{"formula": "Si(100)-(2×1):H,OH (one of each per dimer, OH at the same end of every dimer in a row)", "case": "band of the O-H stretch of OH bonded to Si (one mode per cell) at the reacting site after the step O-H* + MoO2Cl2 → O-MoO2Cl* + HCl, 1.2 nm² cell", "xc": "GGA-PBEsol", "remark": "not checked against measurements; the product may have lower forms", "IR intensity per cell from the dynamic dipole normal to the surface [km/mol]": 27}
{"formula": "amorphous SiO₂ surface carrying 4.1 × 10¹⁴ OH/cm²", "case": "band of the Si-O stretch of OH bonded to Si (mixed with the motion of the slab's own bonds; symmetric Si-O stretch of OH bonded to Si; 4 modes per cell) at the reacting site before the step O-H* + HfCl4 → O-HfCl3* + HCl, 1.5 nm² cell", "xc": "GGA-PBEsol", "remark": "not checked against measurements; one small patch, and a learned potential made the glass", "IR intensity per cell from the dynamic dipole normal to the surface [km/mol]": 210}